HSE06 gives an O vacancy whose neighbors include 2 N in place of 2 O, near the interface of a-La2O3 on a-SiO2 (1.8 Å from interface 1 on the amorphous La2O3 side) (remark: one site in one model; this method missed its lab check) an isotropic part of the 139La hyperfine tensor at the atom with the largest spin, charge state -1 of 405.9 MHz.